SrLaGaO4 (strontium lanthanum gallate) in I4mm, #107, biaxial ε∥ = +0.75%, (110) plane; vdW-DF-cx; me* 0.76 m0
In2SiF6 in Fm-3m; DFT-r2SCAN; me* 0.53 m0
Bi2Te3 (dibismuth tritelluride), isolated sheet; DFT-PBE; me* 0.09 m0
K2SrC2O6 in R-3m, #166; DFT-PBEsol (remark: doubtful); me* 0.68 m0
YScGaN3 in Cmmm, #65; DFT-PBE; me* 0.24 m0
MgBi2TiS6 in R3, #146; DFT-PBEsol; me* 1.06 m0
ThTi2O6 (thorium titanate) in C2/m, #12; LAK (remark: doubtful); me* 2.04 m0
hexagonal CsMgCl3 in P63/mmc, +0.75% uniaxial strain along [0001]; DFT-PBEsol; me* 0.38 m0